bond scission of CoO⁺ in vacuum leading to separated Co⁺ and O by ωB97M-V//ωB97X-D3(BJ) (remark: not checked against measurements; unsure, as CCSD(T) disagrees) -> 0 K dissociation energy 2.62 eV
loss of NH2 from ReO3(NH2) to give ReO3 in the gas phase by ωB97M-V//ωB97X-D3(BJ) (remark: not checked against measurements) -> energy required to break the bond at T = 0 K 3.94 eV
bare (0001) face of cobalt, reaction Ru(EtCp)2 → C14H17Ru* + H* (by C-H scission; Ru(EtCp)2 = bis(ethylcyclopentadienyl)ruthenium) at a full inhibitor layer of acetic acid (bound by AcOH → C2H3O2* + ½ H2; 6.8 per nm²), 1.47 nm² cell, gas at 10 Pa by transition-state theory on rev-vdW-DF2//r2SCAN+rVV10 (remark: not checked against measurements; an unconfirmed saddle; assumes that the H is carried off; the inhibitors move aside, over an unknown barrier; with estimated vibrations) -> base-10 logarithm of the per-site net rate in s⁻¹ at 150 °C, assuming no competing reactions -18.6, base-10 logarithm of the per-site net rate in s⁻¹ at 250 °C, assuming no competing reactions -15.3, base-10 logarithm of the per-site net rate in s⁻¹ at 350 °C, assuming no competing reactions -13.0
bixbyite In2O3 (Ia-3, #206), Au_i center, with the pure elements as reservoirs by DFT-HSE06 (remark: a lower state may be missing; not checked against measurements) -> energy of defect formation with the Fermi level at the gap centre 3.42 eV, energetically most favorable charge state, Fermi level halfway between VBM and CBM 1 e, formation energy in the +4 charge state with the Fermi level at the valence band maximum 0.35 eV, formation energy in the +3 charge state with the Fermi level at the valence band maximum 0.58 eV, formation energy in the +2 charge state with the Fermi level at the valence band maximum 1.34 eV, formation energy in the +1 charge state with the Fermi level at the valence band maximum 2.12 eV
first intermediate in the aqueous cleavage of the Si-N bond of Si(NH2)2(OH)-N(SiH3)2 (a cluster model of silicon nitride) by acid hydrolysis with H3O⁺, 3 further explicit waters, etchant at 1 mol/L, associative path; at this point: adduct by B3LYP-D4/C-PCM -> internuclear distance of the scissile Si–N bond to the leaving group 1.747 angstrom
B1 MgO, Hf_Mg center, charge +2, no free-carrier scattering, 1e20 defects/cm³ by PBEsol (partly with r2SCAN force constants) + T-matrix and Boltzmann transport (remark: the same calculation in r2SCAN missed its lab check on dopants that give free carriers; the defect's scattering is probably a little low) -> relative decrease in lattice thermal conductivity κL at 300 K 35 %, 300 K thermal resistivity rise due to defects 9.8 m K/kW
flake-C10 adsorbed on Ru(0001), flake-C10: two fused rings of six bare carbon atoms by rev-vdW-DF2 -> net QTAIM charge on the adsorbate -2.03 e, ΔΦ (after minus before adsorption) at one adsorbate per 1.59 nm² 0.01 eV, highest harmonic vibrational frequency of the adsorbate 1272 cm⁻¹
HF + SiF(NH2)2(NHSiH3) → SiH3(NH2) + SiF2(NH2)2 (in water), undissociated molecules at 1 mol/L in pure water, no explicit solvent by ωB97M-V/C-PCM//B3LYP-D4 (remark: checked against only a few measurements) -> Gibbs free energy change for the reaction at 25 °C -78.3 kJ mol⁻¹
bare TiN(100) slab, butanethiol adsorbed, 1.16 nm² cell by transition-state theory on rev-vdW-DF2//r2SCAN+rVV10 (remark: not checked against measurements) -> molecular desorption activation energy from the local Arrhenius slope at 250 °C 0.83 eV, log10[k_des,mol (s⁻¹)] at 150 °C 7.6, log10[k_des,mol (s⁻¹)] at 250 °C 9.6, log10[k_des,mol (s⁻¹)] at 350 °C 10.8, log10[k_des,mol (s⁻¹)] at 450 °C 11.7
rutile TiO2 with 1 Ti replaced by Mg and 1 oxygen vacancy in a supercell of 16 formula units, lowest arrangement found, stress-free, space group Cm by DFT (LDA) (remark: not checked against measurements) -> computed E_gap 1.96 eV
InGaZnO4 (amorphous, quench rate = 270 K/ps), O atom (bonded to 3 In and 1 Ga; 2.98 Å from the defect) at an O vacancy holding two H (charge 0; as two H on metals; the missing O was bonded to 2 In, 1 Ga and 1 Zn; nearest metals Ga at 1.8 Å, In at 2.2 Å, In at 2.3 Å, Zn at 2.3 Å and In at 3.6 Å) by DFT-r2SCAN (remark: not checked against measurements; a learned potential made the glass; with the core hole its sign may differ) -> initial-state O 1s core-level shift (CLS) from the mean O binding energy in the defect-free film -0.27 eV, ΔEB(O 1s, initial state) with respect to the same site in the defect-free cell -0.48 eV
the reaction Al(CH3)ClI* → Al(CH3)I* + Cl* on Al-terminated γ-TiAl(110) by rev-vdW-DF2 -> dTS(Al-Cl), breaking bond 3.28 angstrom, imaginary frequency of the transition state (magnitude, rigid slab) 59 cm⁻¹, Bader charge on the adsorbate in the transition state (net) -1.31 e, ZPE difference between transition state and initial state -0.01 eV
gaseous BH(NMe3), name: hydrido(trimethylamine)boron by binary-encounter-Bethe (BEB) theory on Hartree-Fock orbitals with an ωB97M-V threshold (remark: not checked against measurements; a ground state's spin is unsure) -> electron-impact total ionization cross section (TICS) at 50 eV 13.2 Å², electron-impact total ionization cross section (TICS) at 70 eV 13.7 Å², electron-impact total ionization cross section (TICS) at 100 eV 13.1 Å², electron-impact total ionization cross section (TICS) at 200 eV 10.2 Å², electron-impact total ionization cross section (TICS) at 500 eV 5.89 Å², electron-impact total ionization cross section (TICS) at 1000 eV 3.55 Å²
Mo(PF3)4(ads) on Mo(110) by rev-vdW-DF2 -> shortest molybdenum-molybdenum bond from adsorbate to surface 2.52 angstrom, shortest adsorbate-to-substrate P–Mo bond distance 2.32 angstrom, shortest adsorbate-to-substrate F–Mo bond distance 2.32 angstrom, d_max(Mo-P) within the adsorbate 3.10 angstrom, d_max(F-P) within the adsorbate 1.71 angstrom
bare Cu(111), ordered monolayer of the amine C10H6F17N (R-NH2 → RNH2*, R = 1H,1H,2H,2H-perfluorodecyl), 3.04 molecules per nm², 1 per cell by optB88-vdW on rev-vdW-DF2 geometries (remark: this kind of calculation missed its lab check; such changes were mostly too negative; noisy by about 0.05 eV) -> work function change upon coating -1.17 eV
dissociation of adsorbed CH3NHCH into CH3NHC* and H* on Si-terminated CoSi2(111) by optB88-vdW//rev-vdW-DF2 (remark: the same calculation in rev-vdW-DF2 missed its lab check) -> transition-state energy relative to the adsorbed reactant 0.97 eV
CH2CH(ads) on Pt(111) by rev-vdW-DF2 -> shortest adsorbate-to-substrate C–Pt bond distance 2.06 angstrom, d_C–H of the adsorbed species 1.10 angstrom, adsorbate C–C bond length 1.47 angstrom
otherwise clean Ge(001)-2×1, reaction I* + H* → HI(g) (recombinative desorption) at facing atoms of two dimer rows (Ge-I and Ge-H), 2.56 nm² cell by HSE06-D3(BJ)//r2SCAN+rVV10 (remark: not checked against measurements) -> reaction energy including product desorption 2.00 eV
the gas-phase dissociation TaF5(SMe2)⁺ (in loosely held pieces) → TaF4(SMe2) + F⁺ by ωB97M-V//ωB97X-D3(BJ) (remark: not checked against measurements) -> 0 K dissociation energy 14.39 eV
attack of aqueous F⁻, accompanied by NH4⁺, on SiGe (modeled by the Si(GeH3)(OH)2-GeH3 cluster) with rupture of the Si–Ge bond, 3 further explicit waters, etchant at 1 mol/L, its parts already together, associative path by PBE0-D3(BJ)/SMD//B3LYP-D4 (remark: this method missed its lab check; ωB97M-V's barriers for Ge and SiGe are far above those from measured etch rates) -> overall free-energy barrier ΔG‡ (25 °C, largest climb from the reactants or any earlier minimum) 42.2 kJ mol⁻¹, log10(k_Eyring/s⁻¹) per bond at 25 °C with 1 mol/L pre-associated etchant 5.4
an isolated pair of neutral K and Br atoms, lowest electronic state found, head-on collision, by centre-of-mass energy by scalar-relativistic PBE0 (remark: not checked against measurements) -> turning-point distance for a collision energy of 1000 eV 0.536 angstrom, turning-point distance for a collision energy of 3000 eV 0.3646 angstrom
C on S's site beside a vacancy of S across the layer in free-standing monolayer 2H-WS2 by DFT-HSE06 (remark: such sites, shapes and spins missed their lab check) -> net spin magnetic moment (q = -1) 1 μB, separation between the C atom and its closest neighbour, W, for q = -1 1.97 angstrom, Bader partial charge on the C atom, cell charge -1 -1.33 e
B2 LiTl by DFT-PBEsol -> length of lattice vector a 3.416 angstrom [expt.: a = 3.433 Å (β-brass type, powder, Guinier X-ray diffraction)]
SiH3OC(CH3)(CHC(CH3)(O))/Rh(211) by r2SCAN+rVV10//rev-vdW-DF2 (remark: the same calculation in rev-vdW-DF2 missed its lab check; a lower, chelated state may have been missed; the slab's lower magnetic state isn't used) -> E_ads (negative if bound) -2.83 eV, formation energy (gas-phase reference states: CH4, H2O, SiH4, H2) 3.00 eV